First-principles data

With r2SCAN+U, we obtain for Co1 O10 P2 V2 in P2$_{1}$/c, monoclinic a lattice vibrational free energy at 50 K of 89 meV atom⁻¹, a lattice vibrational free energy at 100 K of 88 meV atom⁻¹, a lattice vibrational free energy at 200 K of 82 meV atom⁻¹, a lattice vibrational free energy at 298 K of 69 meV atom⁻¹, a lattice vibrational free energy at 600 K of -2 meV atom⁻¹ and a lattice vibrational free energy at 1000 K of -148 meV atom⁻¹. With r2SCAN+U, we obtain for As2 Mn1 O4 in P4$_{2}$/mbc, tetragonal (temp. 600 K) a κ$_{lat}$ (a axis) of 1.5 W/m-K, a LTC along the b-axis of 1.5 W/m-K and a κ$_{lat}$ (c axis) of 2.9 W/m-K. With r²SCAN, we obtain for petedunnite (CaZnSi2O6) in C2/c (at 600 K) a κ$_{ph}$ of 3.1 W/m-K, a lattice thermal conductivity without isotope scattering of 3.1 W/m-K, a lattice thermal conductivity including grain-boundary scattering (100 nm grains) of 2.8 W/m-K, a lattice heat diffusivity of 0.93 mm²/s, a C$_{V}$ per unit volume of 3.29 MJ/(m³ K) and an anharmonic phonon line width in % of frequency (heat-capacity-weighted average) of 4.1. Calculations on electrons in ordered In$_{0.75}$Al$_{0.25}$N in Cm, monoclinic with HSE06 + SOC yield a highest power factor normalised by the relaxation time at 300 K of 1.5 ×10¹⁰ W/(m K² s), a highest power factor normalised by the relaxation time at 600 K of 4.1 ×10¹⁰ W/(m K² s) and a highest power factor normalised by the relaxation time at 900 K of 7.5 ×10¹⁰ W/(m K² s). Calculations on B2 ScMg in Pm-3m with r²SCAN yield a Sc RMS displacement per axis at 0 K of 0.054 Å and a Mg RMS displacement per axis at 0 K of 0.061 Å. With r2SCAN + SOC, we obtain for electrons in Ba$_{2}$LuNbO$_{6}$ (barium lutetium niobium oxide) in Fm$\bar{3}$m, cubic a highest power factor normalised by the relaxation time at 300 K of 35 ×10¹⁰ W/(m K² s), a highest power factor normalised by the relaxation time at 600 K of 71 ×10¹⁰ W/(m K² s) and a highest power factor normalised by the relaxation time at 900 K of 100 ×10¹⁰ W/(m K² s). With r2SCAN+U and HSE06, we obtain for iron(II) pyroborate in P$\bar{1}$, triclinic a highest polar longitudinal optical phonon frequency of 1547 cm⁻¹. Calculations on Cd2SnSiP4 in I-4 with r²SCAN yield a square root of the c-axis mean-square displacement (MSD) of Cd at 298 K of 0.117 Å, a u$_{rms}$,⊥c(Cd, 298 K) of 0.112 Å, a square root of the c-axis mean-square displacement (MSD) of Sn at 298 K of 0.088 Å, a u$_{rms}$,⊥c(Sn, 298 K) of 0.091 Å, a square root of the c-axis mean-square displacement (MSD) of Si at 298 K of 0.084 Å and a u$_{rms}$,⊥c(Si, 298 K) of 0.086 Å. Calculations on Ba$_{2}$MnTiO$_{6}$ (barium manganese titanium oxide) in R$\bar{3}$m, rhombohedral with r2SCAN+U (remark: without LO-TO splitting) yield a top zone-centre optical mode of 735 cm⁻¹. Calculations on holes in Sr$_{4}$Bi$_{6}$O$_{19}$ (strontium bismuth oxide) in I23, cubic with HSE06 + SOC (remark: The holes are so heavy that they may hop rather than move in bands, which the calculation assumes) yield a Seebeck coefficient at 300 K and a carrier concentration of 1e+18 cm⁻³ of 814 μV K⁻¹, a Seebeck coefficient at 300 K and a carrier concentration of 1e+19 cm⁻³ of 615 μV K⁻¹, a Seebeck coefficient at 300 K and a carrier concentration of 1e+20 cm⁻³ of 416 μV K⁻¹ and a Seebeck coefficient at 300 K and a carrier concentration of 1e+21 cm⁻³ of 212 μV K⁻¹. With r²SCAN, we obtain for Hf2S in P63/mmc (at 600 K) a size of cubic forces relative to harmonic forces in per cent for classical thermal motion of 21, a four-phonon share of heat-carrying phonon scattering in per cent of 19 and a 100 × κ$_{C}$/(κ$_{P}$ + κ$_{C}$) of 0.00. Calculations on electrons in LiZnN in F-43m with r2SCAN + SOC yield a highest power factor normalised by the relaxation time at 300 K of 1.5 ×10¹⁰ W/(m K² s), a highest power factor normalised by the relaxation time at 600 K of 4.1 ×10¹⁰ W/(m K² s) and a highest power factor normalised by the relaxation time at 900 K of 7.4 ×10¹⁰ W/(m K² s). Calculations on B1 N3 Sr3 in P4/mmm, tetragonal (temp. 600 K) with r²SCAN yield a κ$_{lat}$ (a axis) of 2.5 W/m-K, a LTC along the b-axis of 2.5 W/m-K and a κ$_{lat}$ (c axis) of 1.7 W/m-K. Calculations on aeschynite-type YCrWO$_{6}$ with r2SCAN+U and HSE06 (remark: signs depend on the cell's orientation) yield a piezoelectric modulus e$_{15}$ of -0.35 C/m2, a piezoelectric modulus e$_{24}$ of 0.19 C/m2, a piezoelectric modulus e$_{31}$ of -0.28 C/m2, a piezoelectric modulus e$_{32}$ of 0.15 C/m2 and a piezoelectric modulus e$_{33}$ of 0.07 C/m2. Calculations on BaSrNI in R-3m with r2SCAN+rVV10 yield a phonon cutoff frequency of 410 cm⁻¹, an average phonon frequency of 138 cm⁻¹, a T$_{D}$ derived from the average phonon frequency of 264 K, a widest gap in the phonon density of states of 11 cm⁻¹, a zero-point energy of 25.6 meV atom⁻¹ and a specific heat capacity at constant volume c$_{V}$ (T = 298 K) of 0.260 J/(g K). Calculations on the Sc-Pd-Cu-Ga compound Sc$_{2}$PdCuGa$_{4}$ in Amm2, orthorhombic with r²SCAN yield a maximum phonon energy of 33 meV. Calculations on holes in eulytine-type bismuth orthogermanate with HSE06 + SOC yield a Seebeck coefficient at 900 K and a carrier concentration of 1e+18 cm⁻³ of 760 μV K⁻¹, a Seebeck coefficient at 900 K and a carrier concentration of 1e+19 cm⁻³ of 562 μV K⁻¹, a Seebeck coefficient at 900 K and a carrier concentration of 1e+20 cm⁻³ of 364 μV K⁻¹ and a Seebeck coefficient at 900 K and a carrier concentration of 1e+21 cm⁻³ of 167 μV K⁻¹. Calculations on holes in AgInZrS4 in Imma with HSE06 + SOC yield a Seebeck coefficient at 900 K and a carrier concentration of 1e+18 cm⁻³ of 771 μV K⁻¹, a Seebeck coefficient at 900 K and a carrier concentration of 1e+19 cm⁻³ of 574 μV K⁻¹, a Seebeck coefficient at 900 K and a carrier concentration of 1e+20 cm⁻³ of 376 μV K⁻¹ and a Seebeck coefficient at 900 K and a carrier concentration of 1e+21 cm⁻³ of 184 μV K⁻¹. Calculations on Au$_{3}$VSe$_{4}$ (gold vanadium selenide) in P$\bar{4}$3m, cubic with r2SCAN+rVV10 and r2SCAN yield a mean longitudinal optical phonon energy of 14 meV. With r2SCAN + SOC, we obtain for electrons in C10H12CdN4O4 in P-1 a Seebeck coefficient at 300 K and a carrier concentration of 1e+18 cm⁻³ of -670 μV K⁻¹, a Seebeck coefficient at 300 K and a carrier concentration of 1e+19 cm⁻³ of -472 μV K⁻¹, a Seebeck coefficient at 300 K and a carrier concentration of 1e+20 cm⁻³ of -274 μV K⁻¹ and a Seebeck coefficient at 300 K and a carrier concentration of 1e+21 cm⁻³ of -86 μV K⁻¹. With r²SCAN, we obtain for Ca$_{2}$InRhO$_{6}$ (calcium indium rhodium oxide) in P2$_{1}$/c, monoclinic a Ca phonon band center of 206 cm⁻¹, an In phonon band center of 172 cm⁻¹, a Rh phonon band center of 264 cm⁻¹ and an O phonon band center of 397 cm⁻¹. Calculations on CoAuO$_{2}$ (cobalt gold oxide) in R$\bar{3}$m, rhombohedral (temp. 300 K) with r2SCAN+U yield a lattice thermal conductivity along the a axis within a single 100 nm grain of 47 W/m-K, a b-axis lattice thermal conductivity of a single 100 nm grain of 47 W/m-K and a κ$_{L}$ ∥ c (within one 100 nm grain) of 16 W/m-K. With r²SCAN, we obtain for Zr$_{5}$Ge$_{3}$ (zirconium germanide) in P6$_{3}$/mcm, hexagonal a root-mean-square Fermi velocity of 0.39 ×10⁶ m/s, a total density of states at E$_{F}$ (spin up + spin down) of 0.39 per eV per atom, an EPC constant λ of 0.27, a transport electron-phonon coupling constant of 0.29, a phonon energy at which the cumulative transport electron-phonon coupling reaches half its total of 17 meV and a phonon energy ħω below which 50% of the resistivity ρ(77 K) arises of 16 meV. With r2SCAN+rVV10, we obtain for As1 Ga3 Se3 in Cm, monoclinic a mean onsite force constant of the gallium atoms of 157 N/m, a mean onsite force constant of the arsenic atoms of 191 N/m and a mean onsite force constant of the selenium atoms of 129 N/m.